crystal; space group; system; functional; remark; result
C2 Ge1 Hf3; P63/mmc; (10-11) surface plane; r²SCAN; -; surface energy 2.2 J/m2
Ta2V3Si; P63/mmc; -; r²SCAN; -; volume 15 Å³/atom
Cu2 Mg11 O13; C2/m; -; r²SCAN; -; volume 9 Å³/atom
Mn2 Pt9 Sc1; P4/mmm; (112) surface plane; r²SCAN; -; surface energy 1.9 J/m2
Pt2 Te3; R-3m; -; r2SCAN+D4; -; "elongation of the equilibrium shape 1; flatness of the equilibrium shape 3.8; share of the equilibrium shape on its main form of face 63 %; mean surface energy of the equilibrium shape 0.45 J/m²; formation energy of a 5 nm particle -0.305 eV per atom; sphericity of the equilibrium shape 0.69"
Ca1 Ge1 Se2; P21/c; -; r2SCAN+rVV10; -; bulk modulus 39 GPa
Ga3SiCN3; Pm; V on Ga's site; r2SCAN, against HSE06's band edges; -; "defect's donor level, below the conduction-band bottom 2.09 eV; defect's deepest level, from the nearer band edge 1.75 eV"
Hf1 Sb2 Sr1; R-3m; -; r2SCAN+rVV10; -; "shear modulus 35 GPa; Young's modulus 87 GPa"
Bi3 S6 Sb1; P21/m; (20-1) surface plane; r2SCAN+rVV10; -; surface energy 0.4 J/m2
Ba1 Ca3 F40 Ti8; Cm; -; PBE0; -; formation energy -3.7 eV/atom
O9 S2 W1; P21/c; -; r2SCAN+rVV10; -; "density 3.98 g/cm³; energy above competing phases 22 meV/atom; cohesive energy 4.92 eV/atom"
Si1 Te4 Zn2; I-4; -; r²SCAN; -; "density 5.34 g/cm³; energy above competing phases 23 meV/atom; cohesive energy 2.73 eV/atom"
Ge7 La4; C2221; -; r²SCAN; -; bulk modulus 68 GPa
Fe1 Ge2 O7 Pr1; P21/c; -; r2SCAN+U; -; "density 5.37 g/cm³; energy above competing phases -3 meV/atom"
Ra3Ga5; P63/mmc; (0001) surface; r²SCAN; on (0001), next to Ga and Ra; energy of N2's fragments side by side in r2SCAN -0.90 eV
Hf3 N4 Na1; C2/m; (101) surface plane; r²SCAN; -; work function 2.0 eV